Relaxed structures from a DFT study of the reaction NH3 → NH2* + H* (dissociative adsorption) on W(110), with half a layer of O in threefold hollows (2×1)

They can include metastable forms and reference structures, such as a clean host or a free molecule. Learned potentials proposed many of the starting structures, and made any amorphous part.

A slab (H3NO8W64), relaxed in r2SCAN+rVV10 with the first 32 atoms held:
76
Lattice="10.9511 0 0 -3.6504 10.3248 0 0 0 22.5" pbc="T T F"
W 0.913 1.291 6
W 3.65 1.291 6
W 6.388 1.291 6
W 9.126 1.291 6
W 0 3.872 6
W 2.738 3.872 6
W 5.475 3.872 6
W 8.213 3.872 6
W -0.913 6.453 6
W 1.825 6.453 6
W 4.563 6.453 6
W 7.301 6.453 6
W -1.825 9.034 6
W 0.913 9.034 6
W 3.65 9.034 6
W 6.388 9.034 6
W 0 0 8.235
W 2.738 0 8.235
W 5.476 0 8.235
W 8.213 0 8.235
W -0.913 2.581 8.235
W 1.825 2.581 8.235
W 4.563 2.581 8.235
W 7.301 2.581 8.235
W -1.825 5.162 8.235
W 0.913 5.162 8.235
W 3.65 5.162 8.235
W 6.388 5.162 8.235
W -2.738 7.744 8.235
W 0 7.744 8.235
W 2.738 7.744 8.235
W 5.475 7.744 8.235
W 0.9 1.301 10.502
W 3.629 1.308 10.466
W 6.377 1.299 10.495
W 9.107 1.296 10.454
W -0.02 3.893 10.507
W 2.716 3.882 10.46
W 5.464 3.879 10.497
W 8.201 3.888 10.471
W -0.916 6.468 10.5
W 1.808 6.467 10.457
W 4.556 6.462 10.495
W 7.3 6.457 10.47
W -1.832 9.048 10.497
W 3.641 9.042 10.498
W 6.371 9.044 10.457
W 0.898 9.058 10.451
W 9.929 2.643 12.648
W 8.121 7.822 12.648
W 5.373 0.083 12.661
W 10.851 0.075 12.666
W 7.303 2.539 12.696
W 1.826 2.558 12.724
W 4.453 2.664 12.67
W 0.918 5.138 12.708
W 6.369 5.128 12.691
W 3.533 5.243 12.659
W 0.019 7.724 12.693
W 5.495 7.714 12.713
W 2.647 7.828 12.655
W -0.903 10.303 12.72
W 4.58 10.291 12.713
W 8.989 5.198 12.805
O 1.324 0.9 13.866
O 6.808 0.891 13.854
O 0.399 3.48 13.877
O 5.925 3.482 13.872
O -0.369 6.147 13.891
O 4.987 6.057 13.855
O -1.399 8.642 13.853
O 4.073 8.643 13.857
N 8.711 4.883 15.053
H 7.911 4.33 15.35
H -1.389 4.427 15.378
H 8.672 5.791 15.507

A slab (H3NO8W64), relaxed in r2SCAN+rVV10 with the first 32 atoms held:
76
Lattice="10.9511 0 0 -3.6504 10.3248 0 0 0 22.5" pbc="T T F"
W 0.913 1.291 6
W 3.65 1.291 6
W 6.388 1.291 6
W 9.126 1.291 6
W 0 3.872 6
W 2.738 3.872 6
W 5.475 3.872 6
W 8.213 3.872 6
W -0.913 6.453 6
W 1.825 6.453 6
W 4.563 6.453 6
W 7.301 6.453 6
W -1.825 9.034 6
W 0.913 9.034 6
W 3.65 9.034 6
W 6.388 9.034 6
W 0 0 8.235
W 2.738 0 8.235
W 5.476 0 8.235
W 8.213 0 8.235
W -0.913 2.581 8.235
W 1.825 2.581 8.235
W 4.563 2.581 8.235
W 7.301 2.581 8.235
W -1.825 5.162 8.235
W 0.913 5.162 8.235
W 3.65 5.162 8.235
W 6.388 5.162 8.235
W -2.738 7.744 8.235
W 0 7.744 8.235
W 2.738 7.744 8.235
W 5.475 7.744 8.235
W 0.914 1.289 10.506
W 3.625 1.297 10.475
W 6.383 1.302 10.497
W 9.112 1.3 10.46
W -0.007 3.88 10.497
W 2.72 3.883 10.457
W 5.468 3.881 10.494
W 8.197 3.882 10.459
W -0.922 6.461 10.497
W 1.809 6.467 10.461
W 4.553 6.463 10.5
W 7.279 6.458 10.454
W -1.839 9.04 10.497
W 0.883 9.048 10.469
W 3.64 9.046 10.502
W 6.37 9.043 10.455
W 5.416 0.085 12.64
W 4.471 2.691 12.645
W 8.116 7.824 12.643
W 10.869 0.081 12.661
W 1.844 2.561 12.718
W 7.326 2.557 12.717
W 9.945 2.665 12.658
W 0.932 5.137 12.711
W 6.405 5.138 12.713
W 3.555 5.246 12.665
W 9.031 5.243 12.662
W 0.009 7.715 12.715
W 5.493 7.718 12.712
W 2.645 7.827 12.669
W 4.597 10.3 12.721
W 2.812 0.007 12.855
O 1.278 0.936 13.886
O 6.814 0.901 13.864
O 0.431 3.495 13.855
O 5.912 3.48 13.862
O -0.48 6.06 13.855
O 4.993 6.069 13.86
O -1.441 8.561 13.883
O 4.083 8.652 13.863
N 3.498 0.113 15.08
H 0.527 9.73 15.347
H 3.84 1.017 15.389
H -1.019 10.234 15.572

A slab (H3NO8W64), relaxed in r2SCAN+rVV10 with the first 32 atoms held:
76
Lattice="10.9511 0 0 -3.6504 10.3248 0 0 0 22.5" pbc="T T F"
W 0.913 1.291 6
W 3.65 1.291 6
W 6.388 1.291 6
W 9.126 1.291 6
W 0 3.872 6
W 2.738 3.872 6
W 5.475 3.872 6
W 8.213 3.872 6
W -0.913 6.453 6
W 1.825 6.453 6
W 4.563 6.453 6
W 7.301 6.453 6
W -1.825 9.034 6
W 0.913 9.034 6
W 3.65 9.034 6
W 6.388 9.034 6
W 0 0 8.235
W 2.738 0 8.235
W 5.476 0 8.235
W 8.213 0 8.235
W -0.913 2.581 8.235
W 1.825 2.581 8.235
W 4.563 2.581 8.235
W 7.301 2.581 8.235
W -1.825 5.162 8.235
W 0.913 5.162 8.235
W 3.65 5.162 8.235
W 6.388 5.162 8.235
W -2.738 7.744 8.235
W 0 7.744 8.235
W 2.738 7.744 8.235
W 5.475 7.744 8.235
W 0.914 1.29 10.506
W 3.626 1.298 10.475
W 6.383 1.302 10.496
W 9.112 1.3 10.462
W -0.008 3.88 10.497
W 2.72 3.883 10.456
W 5.467 3.882 10.493
W 8.197 3.883 10.461
W -0.921 6.461 10.497
W 1.809 6.466 10.461
W 4.552 6.463 10.498
W 7.279 6.457 10.455
W -1.839 9.04 10.497
W 0.884 9.048 10.469
W 3.64 9.047 10.502
W 6.37 9.043 10.456
W 5.416 0.084 12.639
W 4.471 2.694 12.645
W 8.116 7.826 12.644
W 10.872 0.085 12.664
W 1.844 2.563 12.716
W 7.325 2.556 12.718
W 9.946 2.665 12.659
W 0.932 5.138 12.711
W 6.405 5.138 12.714
W 3.556 5.247 12.665
W 9.03 5.245 12.663
W 0.01 7.716 12.715
W 5.494 7.718 12.713
W 2.647 7.828 12.669
W 4.598 10.301 12.722
W 2.815 0.008 12.85
O 1.288 0.937 13.888
O 6.813 0.899 13.869
O 0.432 3.496 13.857
O 5.914 3.482 13.863
O -0.48 6.062 13.856
O 4.992 6.071 13.861
O -1.439 8.564 13.884
O 4.083 8.652 13.864
N 3.558 0.139 15.056
H 4.523 0.318 15.322
H 2.982 0.873 15.463
H -0.383 9.576 15.463

A slab (H3NO8W64), relaxed in r2SCAN+rVV10 with the first 32 atoms held:
76
Lattice="10.9511 0 0 -3.6504 10.3248 0 0 0 22.5" pbc="T T F"
W 0.913 1.291 6
W 3.65 1.291 6
W 6.388 1.291 6
W 9.126 1.291 6
W 0 3.872 6
W 2.738 3.872 6
W 5.476 3.872 6
W 8.213 3.872 6
W -0.913 6.453 6
W 1.825 6.453 6
W 4.563 6.453 6
W 7.301 6.453 6
W -1.825 9.034 6
W 0.913 9.034 6
W 3.65 9.034 6
W 6.388 9.034 6
W 0 0 8.235
W 2.738 0 8.235
W 5.476 0 8.235
W 8.213 0 8.235
W -0.913 2.581 8.235
W 1.825 2.581 8.235
W 4.563 2.581 8.235
W 7.301 2.581 8.235
W -1.825 5.162 8.235
W 0.913 5.162 8.235
W 3.65 5.162 8.235
W 6.388 5.162 8.235
W -2.738 7.744 8.235
W 0 7.744 8.235
W 2.738 7.744 8.235
W 5.476 7.744 8.235
W 0.904 1.299 10.492
W 3.649 1.294 10.47
W 6.383 1.305 10.499
W 9.109 1.304 10.456
W -0.01 3.88 10.496
W 2.721 3.881 10.457
W 5.468 3.886 10.495
W 8.198 3.895 10.451
W -0.924 6.463 10.494
W 1.806 6.459 10.455
W 4.55 6.464 10.501
W 7.279 6.471 10.466
W -1.837 9.042 10.495
W 6.366 9.044 10.46
W 0.901 9.051 10.472
W 3.63 9.055 10.507
W 4.47 2.661 12.647
W 2.629 7.807 12.647
W 10.835 0.084 12.658
W 1.843 2.554 12.711
W 7.319 2.564 12.693
W 9.947 2.669 12.652
W 0.929 5.131 12.713
W 6.396 5.142 12.719
W 3.55 5.241 12.666
W 9.024 5.25 12.659
W 0.002 7.704 12.697
W 5.476 7.723 12.724
W 8.103 7.829 12.67
W -0.932 10.291 12.69
W 4.569 10.303 12.708
W 5.338 0.038 12.804
O 1.337 0.897 13.855
O 6.933 0.988 13.891
O 0.421 3.484 13.855
O 5.9 3.484 13.852
O -0.491 6.059 13.855
O 4.973 6.069 13.866
O -1.375 8.649 13.873
O 4.05 8.646 13.878
N 1.41 10.046 15.051
H 0.61 9.496 15.351
H 2.261 9.588 15.373
H 5.025 0.63 15.506

A slab (H3NO8W64), relaxed in r2SCAN+rVV10 with the first 32 atoms held:
76
Lattice="10.9511 0 0 -3.6504 10.3248 0 0 0 22.5" pbc="T T F"
W 0.913 1.291 6
W 3.65 1.291 6
W 6.388 1.291 6
W 9.126 1.291 6
W 0 3.872 6
W 2.738 3.872 6
W 5.475 3.872 6
W 8.213 3.872 6
W -0.913 6.453 6
W 1.825 6.453 6
W 4.563 6.453 6
W 7.301 6.453 6
W -1.825 9.034 6
W 0.913 9.034 6
W 3.65 9.034 6
W 6.388 9.034 6
W 0 0 8.235
W 2.738 0 8.235
W 5.476 0 8.235
W 8.213 0 8.235
W -0.913 2.581 8.235
W 1.825 2.581 8.235
W 4.563 2.581 8.235
W 7.301 2.581 8.235
W -1.825 5.162 8.235
W 0.913 5.162 8.235
W 3.65 5.162 8.235
W 6.388 5.162 8.235
W -2.738 7.744 8.235
W 0 7.744 8.235
W 2.738 7.744 8.235
W 5.475 7.744 8.235
W 2.721 3.882 10.45
W 0.911 1.289 10.498
W 3.639 1.288 10.475
W 6.39 1.301 10.501
W 9.114 1.305 10.458
W -0.008 3.877 10.493
W 5.467 3.88 10.492
W 8.198 3.885 10.453
W -0.927 6.451 10.484
W 1.811 6.466 10.464
W 4.549 6.47 10.502
W 7.279 6.458 10.455
W -1.841 9.029 10.486
W 0.892 9.045 10.485
W 6.373 9.046 10.455
W 3.639 9.055 10.508
W 4.481 2.705 12.627
W 9.032 5.256 12.65
W 8.136 7.849 12.644
W 5.398 0.071 12.744
W 10.875 0.087 12.661
W 1.846 2.561 12.711
W 7.322 2.554 12.707
W 9.947 2.661 12.655
W 0.929 5.119 12.707
W 6.408 5.148 12.71
W 3.556 5.241 12.667
W -0.001 7.698 12.721
W 5.48 7.729 12.711
W 2.629 7.792 12.718
W 4.575 10.304 12.71
W -0.887 10.315 12.779
O 0.425 3.481 13.848
O 5.907 3.489 13.849
O 1.316 0.939 13.877
O 6.89 0.942 13.897
O -0.492 6.006 13.862
O 4.991 6.073 13.856
O -1.418 8.584 13.895
O 4.106 8.657 13.883
H 1.369 7.989 14.05
N 4.115 0.2 14.442
H 4.034 1.035 15.015
H 0.486 9.723 15.07

A slab (H3NO8W64), relaxed in r2SCAN+rVV10 with the first 32 atoms held:
76
Lattice="10.9511 0 0 -3.6504 10.3248 0 0 0 22.5" pbc="T T F"
W 0.913 1.291 6
W 3.65 1.291 6
W 6.388 1.291 6
W 9.126 1.291 6
W 0 3.872 6
W 2.738 3.872 6
W 5.475 3.872 6
W 8.213 3.872 6
W -0.913 6.453 6
W 1.825 6.453 6
W 4.563 6.453 6
W 7.301 6.453 6
W -1.825 9.034 6
W 0.913 9.034 6
W 3.65 9.034 6
W 6.388 9.034 6
W 0 0 8.235
W 2.738 0 8.235
W 5.476 0 8.235
W 8.213 0 8.235
W -0.913 2.581 8.235
W 1.825 2.581 8.235
W 4.563 2.581 8.235
W 7.301 2.581 8.235
W -1.825 5.162 8.235
W 0.913 5.162 8.235
W 3.65 5.162 8.235
W 6.388 5.162 8.235
W -2.738 7.744 8.235
W 0 7.744 8.235
W 2.738 7.744 8.235
W 5.475 7.744 8.235
W 6.369 9.045 10.45
W 0.899 1.304 10.49
W 3.641 1.302 10.467
W 6.385 1.312 10.498
W 9.108 1.307 10.455
W -0.011 3.881 10.497
W 2.721 3.883 10.463
W 5.468 3.885 10.5
W 8.196 3.894 10.453
W -0.919 6.457 10.491
W 1.819 6.462 10.47
W 4.544 6.467 10.507
W 7.284 6.466 10.452
W -1.833 9.044 10.482
W 0.912 9.047 10.478
W 3.625 9.054 10.53
W 8.104 7.841 12.646
W 10.844 0.088 12.65
W 1.824 2.568 12.709
W 7.306 2.553 12.7
W 4.454 2.657 12.676
W 9.934 2.669 12.658
W 0.925 5.141 12.716
W 6.394 5.128 12.714
W 9.018 5.242 12.66
W 3.547 5.256 12.674
W -0.041 7.693 12.664
W 5.498 7.716 12.698
W -0.96 10.294 12.684
W 4.573 10.308 12.704
W 5.338 0.064 12.761
W 2.627 7.811 12.776
O 1.323 0.913 13.856
H 4.221 1.042 13.87
O 6.921 0.954 13.893
O 0.401 3.488 13.854
O 5.902 3.497 13.861
O -0.504 6.054 13.857
O 4.981 6.064 13.861
O -1.379 8.629 13.865
O 4.204 8.657 13.887
N 1.778 8.944 14.391
H 0.911 8.785 14.896
H 2.508 9.138 15.077

A slab (H3NO8W64), relaxed in r2SCAN+rVV10 with the first 32 atoms held:
76
Lattice="10.9511 0 0 -3.6504 10.3248 0 0 0 22.5" pbc="T T F"
W 0.913 1.291 6
W 3.65 1.291 6
W 6.388 1.291 6
W 9.126 1.291 6
W 0 3.872 6
W 2.738 3.872 6
W 5.476 3.872 6
W 8.213 3.872 6
W -0.913 6.453 6
W 1.825 6.453 6
W 4.563 6.453 6
W 7.301 6.453 6
W -1.825 9.034 6
W 0.913 9.034 6
W 3.65 9.034 6
W 6.388 9.034 6
W 0 0 8.235
W 2.738 0 8.235
W 5.476 0 8.235
W 8.213 0 8.235
W -0.913 2.581 8.235
W 1.825 2.581 8.235
W 4.563 2.581 8.235
W 7.301 2.581 8.235
W -1.825 5.162 8.235
W 0.913 5.162 8.235
W 3.65 5.162 8.235
W 6.388 5.162 8.235
W -2.738 7.744 8.235
W 0 7.744 8.235
W 2.738 7.744 8.235
W 5.476 7.744 8.235
W 7.288 6.474 10.45
W 0.901 1.301 10.484
W 3.645 1.306 10.476
W 6.367 1.311 10.528
W 9.104 1.304 10.451
W -0.009 3.884 10.494
W 2.73 3.88 10.465
W 5.474 3.896 10.495
W 8.195 3.89 10.454
W -0.921 6.458 10.493
W 1.813 6.465 10.466
W 4.55 6.468 10.501
W -1.832 9.04 10.484
W 0.905 9.043 10.471
W 3.631 9.046 10.508
W 6.372 9.046 10.453
W 10.835 0.09 12.651
W 1.807 2.562 12.695
W 7.308 2.557 12.705
W 4.431 2.65 12.746
W 9.932 2.664 12.655
W 0.933 5.139 12.719
W 6.397 5.132 12.701
W 3.557 5.222 12.669
W 9.03 5.26 12.651
W -0.011 7.713 12.706
W 5.484 7.715 12.708
W 2.636 7.842 12.7
W 8.109 7.826 12.65
W -0.975 10.276 12.652
W 4.583 10.301 12.698
W 5.356 0.081 12.77
O 1.349 0.909 13.854
O 6.953 0.922 13.898
O 0.398 3.485 13.85
O 5.97 3.543 13.885
O -0.496 6.043 13.864
O 4.97 6.065 13.851
O -1.403 8.641 13.86
O 4.129 8.645 13.873
H 1.482 8.688 13.892
N 4.501 1.257 14.389
H 3.643 1.066 14.899
H 5.237 1.45 15.068
